Computed values

We ran r²SCAN on r²SCAN+rVV10 geometries on a substrate-free Hf0.5Zr0.5O2 film with a thickness of 8 cation layers, cut parallel to the (101) plane of the polar Pca21 crystal ([001] polar axis, Hf and Zr on alternating atomic planes, H2O adsorbed on both surfaces at 1 per 37 Å² each) (remark: not checked against measurements; includes the effect of the field from its faces' net charge; it may have no barrier to the lower form; only metastable) and found that its surface excess energy per unit area relative to the parent crystal and gaseous H2O at 0 K, averaged over both sides is 0.934 J m⁻² and its energy with respect to the bulk monoclinic (P21/c) phase and isolated H2O at 0 K is 322.7 meV per cation.